monoclinic In3 Lu3 Se1 Te5 [No. 8] by HSE → mixing energy relative to LuInSe2 and LuInTe2 in the R3m structure 1.420 meV atom⁻¹
triclinic In3 Lu3 Se4 Te2 [No. 1] by HSE → mixing energy relative to LuInSe2 and LuInTe2 in the R3m structure 2.985 meV atom⁻¹